Simulation summary

According to PBEsol, Cr3MnAl2 (P4mm) has a crystal density of 6.14 g/cc and a DOS at the Fermi level of 0.66 per eV per atom.

At the r2SCAN+rVV10 level, NiCoMoS4 (C2) shows a crystal density of 5.20 g/cc, a decomposition energy ΔE$_d$ (compound minus competing phases) of 40 meV atom⁻¹, a cohesive energy (E$_{coh}$) of 4.71 eV atom⁻¹ and a DOS at the Fermi level of 0.31 per eV per atom.